Calculated properties

According to optB88-vdW, trigonal In$_{2}$LaGe$_{2}$ (space group P$\bar{3}$m1, no. 164) has an atomic volume of 26.8 Å³/atom.